Computed values

Q: What does r2SCAN with HSE06 band edges give for Cl on the S site (ClS) in BiAl2S4 (P4/nnc) (remark: further charges may be stable)?
A: The zero-phonon line for hole capture in charge state -1 is 2.45 eV, the lattice relaxation energy for hole capture by the -1 charge state is 1.23 eV, the mean phonon energy of the q → q + 1 hole-capture transition with q = -1 is 20 meV, the lower bound on the Huang–Rhys factor S for hole capture in charge state -1 is 61.5, the crossing-point barrier for nonradiative multiphonon hole capture by the center in charge state -1 is 0.30 eV and the PL band maximum ħω_max for radiative capture of a VBM hole in charge state -1 is 1.22 eV.